Simulation summary

Crystal & Space group & Case & Functional & Distance from In to its nearest atom (in the bulk, charge -1) [Å] & Löwdin charge of In (in the bulk, charge -1) [e] \\
\hline
SiC & P63mc & In on Si's site at the C core of the basal 90° Shockley partial, 4H polytype, Burgers vector 1/3⟨1-100⟩, line along ⟨11-20⟩, glide plane (0001), core structure: glide set, with the single-period reconstruction, one defect per 12.3 Å of line & r2SCAN & 2.12 & 0.66 \\